Simulation summary

When C$_\text{As}$ in orthorhombic Ga$_{5}$As$_{3}$Se$_{3}$ (space group #25) (1c (0.5, 0, 0.25)) is calculated with HSE06, the transition level above valence band (0/-1) is 0.08 eV and the transition level below conduction band (0/-1) is 1.39 eV.
We ran r2SCAN on a (001) slab of monoclinic LaZnB$_{5}$O$_{10}$ (space group #14) (terminated by BO (out of BO$_{2}$), with O (out of BO$_{2}$) and B beneath) and found that its filled surface states above valence top is 0.42 eV, its empty surface states below conduction bottom is 0.28 eV and its tensile surface stress averaged over directions is 1.1 N/m.